Calculated properties

1. gaseous Rh(C2H4)2, name: bis(ethylene)rhodium: binary-encounter-Bethe (BEB) theory on Hartree-Fock orbitals with an ωB97M-V threshold (remark: not checked against measurements; Hartree-Fock's electronic state may differ from DFT's) total electron-impact ionization cross section at 50 eV 16.5 Å², total electron-impact ionization cross section at 70 eV 17.3 Å², total electron-impact ionization cross section at 100 eV 16.9 Å², total electron-impact ionization cross section at 200 eV 13.5 Å², total electron-impact ionization cross section at 500 eV 8.02 Å², total electron-impact ionization cross section at 1000 eV 4.88 Å²
2. gaseous Ru(OMe), name: methoxoruthenium: binary-encounter-Bethe (BEB) theory on Hartree-Fock orbitals with an ωB97M-V threshold (remark: not checked against measurements; Hartree-Fock's electronic state may differ from DFT's) total electron-impact ionization cross section at 50 eV 10.4 Å², total electron-impact ionization cross section at 70 eV 11.0 Å², total electron-impact ionization cross section at 100 eV 10.8 Å², total electron-impact ionization cross section at 200 eV 8.87 Å², total electron-impact ionization cross section at 500 eV 5.36 Å², total electron-impact ionization cross section at 1000 eV 3.29 Å²
3. gaseous AlHMe, name: hydrido(methyl)aluminium: binary-encounter-Bethe (BEB) theory on Hartree-Fock orbitals with an ωB97M-V threshold (remark: not checked against measurements) total electron-impact ionization cross section at 50 eV 7.21 Å², total electron-impact ionization cross section at 70 eV 7.15 Å², total electron-impact ionization cross section at 100 eV 6.59 Å², total electron-impact ionization cross section at 200 eV 4.85 Å², total electron-impact ionization cross section at 500 eV 2.69 Å², total electron-impact ionization cross section at 1000 eV 1.59 Å²
4. gaseous IrCp, name: (cyclopentadienyl)iridium: binary-encounter-Bethe (BEB) theory on Hartree-Fock orbitals with an ωB97M-V threshold (remark: not checked against measurements; Hartree-Fock's electronic state may differ from DFT's) total electron-impact ionization cross section at 50 eV 16.9 Å², total electron-impact ionization cross section at 70 eV 17.6 Å², total electron-impact ionization cross section at 100 eV 17.0 Å², total electron-impact ionization cross section at 200 eV 13.5 Å², total electron-impact ionization cross section at 500 eV 7.91 Å², total electron-impact ionization cross section at 1000 eV 4.80 Å²